1. LiCu2AgZrSe4 [P-42m], strained +4.5% in shear between [001] and [100]: DFT (r2SCAN) energy relative to the unstrained cell 2.273 meV/atom, shear stress 0.634 GPa
2. Sc3CoAg2 [P4/mmm], ε_biax = +2.25% in the (001) plane: DFT-PBEsol (remark: doubtful) energy relative to the unstrained cell 5.991 meV/atom
3. ilmenite nickel titanate [R-3], [0001] axis strained uniaxially by -2%: rigid-ion Morse (force field) energy relative to the unstrained cell 3.368 meV/atom, uniaxial stress, positive in tension -5.195 GPa
4. Ta2V3W [R-3m], ε_biax = -1% in the (11-20) plane: DFT (LDA) energy relative to the unstrained cell 3.236 meV/atom, mean in-plane stress, positive in tension -3.568 GPa
5. AgSn2InTe4 [P2/m], under biaxial strain of +3% in the (100) plane, other dimensions fixed: PET-OMAD-S (machine-learned potential) energy relative to the unstrained cell 16.29 meV/atom, mean in-plane stress, positive in tension 2.836 GPa
6. cubic perovskite SrVO3, [110] axis strained uniaxially by +0.5%: CHGNet 0.3.0 (machine-learned potential) energy relative to the unstrained cell 0.108 meV/atom, uniaxial stress, positive in tension 0.650 GPa
7. Pt3SSe5 [P31m], [11-20] axis strained uniaxially by +1.5%: CHGNet 0.3.0+D3(BJ) (machine-learned potential) (remark: doubtful: it relaxed to a cell whose proportions differ from the given one's by over 8%) energy relative to the unstrained cell 0.651 meV/atom, uniaxial stress, positive in tension 0.803 GPa
8. Ta7Mo [P4/mmm], ε_biax = +2% in the (001) plane: optPBE-vdW (remark: doubtful) energy relative to the unstrained cell 9.410 meV/atom
9. Ba2UP2O10 [C2/m], under biaxial strain of +2.25% in the (100) plane, other dimensions fixed: PET-MAD-S 1.6 (machine-learned potential) energy relative to the unstrained cell 5.060 meV/atom, mean in-plane stress, positive in tension 2.173 GPa
10. Ti4O5 [I4/m], ε_biax = +2% in the (001) plane: DFT (r2SCAN) (remark: doubtful) energy relative to the unstrained cell 11.25 meV/atom
11. sodium antimonate (NaSbO3) [Cmcm], [010] axis strained uniaxially by +1%: DFT-PBEsol energy relative to the unstrained cell 0.905 meV/atom, uniaxial stress, positive in tension 2.575 GPa
12. niobium arsenide (NbAs) [I41md], strained +1.12% in shear between [001] and [110]: hybrid DFT (HSE06) energy relative to the unstrained cell 0.432 meV/atom, shear stress 0.792 GPa
13. Li4SiGeS6 [Cm], ε_biax = +3% in the (001) plane: DFT-PBEsol energy relative to the unstrained cell 6.971 meV/atom, mean in-plane stress, positive in tension 1.964 GPa
14. Ba4Ni [Fdd2], +1% biaxial strain in the (001) plane: PET-OMat-S (machine-learned potential) energy relative to the unstrained cell 1.094 meV/atom, mean in-plane stress, positive in tension 0.208 GPa
15. Pb3SnSe3Te [Amm2], ε_biax = -2% in the (001) plane: DFT-PBEsol energy relative to the unstrained cell 7.691 meV/atom, mean in-plane stress, positive in tension -2.168 GPa
16. LaOsAl4 [Pmma], ε_biax = +2.4% in the (010) plane: BEEF-vdW (remark: doubtful) energy relative to the unstrained cell 9.728 meV/atom
17. SnGe4Se5 [C2/m], +1% uniaxial deformation along [100], cell otherwise fixed: MACE-MPA-0 (machine-learned potential) energy relative to the unstrained cell 0.596 meV/atom, uniaxial stress, positive in tension 0.808 GPa
18. strontium metaniobate (SrNb2O6) [P-31m], ε_biax = -2.4% in the (0001) plane: DFT-PBEsol (remark: doubtful: two programs disagree under PBEsol) energy relative to the unstrained cell 16.15 meV/atom
19. HfIr5Al4 [P4/mmm], [001] axis strained uniaxially by +1.5%: PET-OMat-S (machine-learned potential) energy relative to the unstrained cell 2.783 meV/atom, uniaxial stress, positive in tension 4.117 GPa
20. titanium trisulfide (TiS3) [P21/m], strained +3.6% in shear between [100] and [010]: rev-vdW-DF2 energy relative to the unstrained cell 2.307 meV/atom, shear stress 1.142 GPa
21. ZrNbFe2P2 [Pmn21], strained +1.5% in shear between [001] and [010]: DFT (r2SCAN) energy relative to the unstrained cell 1.408 meV/atom, shear stress 2.268 GPa
22. NpAlGa [P6/mmm], ε_biax = +2.4% in the (0001) plane: DFT-PBEsol (remark: doubtful) energy relative to the unstrained cell 10.87 meV/atom
23. TiRuPt2Si5 [P3m1], [0001] axis strained uniaxially by +1.5%: MACE-MPA-0 (machine-learned potential) energy relative to the unstrained cell 1.618 meV/atom, uniaxial stress, positive in tension 2.139 GPa
24. coesite (silica), under biaxial strain of +2% in the (100) plane, other dimensions fixed: Vashishta (force field) energy relative to the unstrained cell 2.764 meV/atom, mean in-plane stress, positive in tension 1.795 GPa